First-principles data

Calculations on Zr4YLa3O14 in #166 with LAK (remark: doubtful: it includes the strain energy of another functional's geometry) yield an energy of mixing from La2Zr2O7 and Y2Zr2O7 in the Fd-3m structure of 2.549 meV/atom.